DFT results

Task: estimate the DFT (PBEsol) result for Ba2Ag2O2Se [Immm].
Answer: atomic volume 20.9 Å^3/atom

Q: What does DSH give for C$_{6}$H$_{3}$I$_{3}$ [P2$_{1}$2$_{1}$2$_{1}$, orthorhombic] (P = 6 GPa)?
A: The calculated minimum direct band gap is 3.950 eV.

Q: What does HSE06 hybrid DFT give for MnCo$_{4}$Te$_{6}$ [R$\bar{3}$, rhombohedral] (remark: not the ground state)?
A: The total magnetic moment per atom is 0.70 μB/atom.

Q: What does PBEsol+SOC give for MgV$_{2}$O$_{5}$ [Cmcm, orthorhombic]?
A: The largest atomic spin magnetic moment is 0.986 Bohr magnetons and the largest single-atom μ$_{orb}$ (magnitude) is 0.028 Bohr magnetons.

Task: estimate the r2SCAN meta-GGA result for CoPb [C2/m, monoclinic].
Answer: crystallographic density D$_{x}$ 12.38 g/cm³, mean nearest-neighbor separation 2.610 Å, lattice constant a 12.98 Å, cell length b 4.195 Å, c lattice constant 5.315 Å and lattice parameter β (conventional cell) 99.39 degrees

Q: What does HSE06+D3 give for C$_{2}$H$_{4}$S$_{2}$ [Pna2$_{1}$, orthorhombic] (P = 3 GPa)?
A: The lattice constant a is 11.54 Å, the cell length b is 3.684 Å, the c lattice constant is 8.649 Å, the crystallographic density D$_{x}$ is 1.665 g/cm³, the mean nearest-neighbor separation is 1.272 Å and the distance from sulfur to the closest atom in its first coordination shell is 1.354 Å.

Task: estimate the r2SCAN meta-GGA result for RaCr$_{2}$Bi$_{2}$ [I4/mmm, tetragonal] (P = 1.5 GPa).
Answer: atomic volume 29.2 Å^3/atom

Task: estimate the HSE06 hybrid DFT result for Ga$_{4}$B$_{3}$As$_{7}$ [R3m, rhombohedral] (under biaxial strain of +1% in the (0001) plane).
Answer: atomic volume 19.1 Å^3/atom

Task: estimate the rev-vdW-DF2 result for SnZnS$_{2}$ [P6$_{3}$mc, hexagonal].
Answer: harmonic mean of the directional hole effective masses 0.634 m₀

Task: estimate the DFT (PBEsol) result for Cd$_{5}$Be$_{2}$STe$_{6}$ [Cm, monoclinic].
Answer: atomic volume 28.9 Å^3/atom

Q: What does r2SCAN meta-GGA give for UCd$_{2}$O$_{5}$ [C2/c, monoclinic] (under biaxial strain of +2% in the (001) plane)?
A: The lowest optical-branch frequency at the BZ center (negative for an imaginary mode) is 45.35 cm-1, the mean high-frequency relative permittivity is 4.544 and the static refractive index n(0) averaged over directions is 2.132.

Q: What does revTPSS give for SiH$_{3}$Cl [Cmc2$_{1}$, orthorhombic]?
A: The calculated minimum direct band gap is 6.126 eV.